formula, system, functional, remark, effective interfacial screening length [angstrom]
orthorhombic (Pca2_1) Hf₀.₅Zr₀.₅O₂(001) ferroelectric capacitor with Ti-terminated TiN(111) electrodes at zero bias, "8 cation planes thick, ordered alloy, rock-salt TiN strained to fit the film, abrupt single-domain model, polarization counted from cubic fluorite, with 1/2 O added for each outermost cation at its top interface, at the top electrode", r2SCAN+rVV10, this method missed its lab check; includes any change in the interface's bonding, 0.025